Simulation summary

Task: estimate the PBEsol result for ZrSi₄C₅ in P3m1 (remark: without LO-TO splitting).
Answer: maximum zone-center phonon frequency (no LO-TO splitting) 905 cm-1